Calculated properties

When an isolated As solute atom in CuAl2-type FeGe2 is calculated with DFT-r2SCAN, the solution energy of As relative to its pure element is 0.16 eV, the heat of solution of arsenic at its solubility limit is 0.31 eV and the V(cell with one As solute) − V(pristine cell) is 1.7 Å3. When a dilute As solute in HfTiC2 (R-3m) is calculated with DFT-r2SCAN, the solution energy of As relative to its pure element is 0.88 eV, the heat of solution of arsenic at its solubility limit is 2.01 eV and the V(cell with one As solute) − V(pristine cell) is 13.4 Å3. We ran DFT-r2SCAN on a dilute As solute in Ti3GaC (Cmcm) and found that its solution energy of As relative to its pure element is -2.85 eV, its heat of solution of arsenic at its solubility limit is 0.05 eV and its V(cell with one As solute) − V(pristine cell) is -1.9 Å3. When an isolated As solute atom in Y3Ge5 (#43) is calculated with DFT-r2SCAN, the solution energy of As relative to its pure element is -0.55 eV, the heat of solution of arsenic at its solubility limit is 1.02 eV and the V(cell with one As solute) − V(pristine cell) is 1.3 Å3.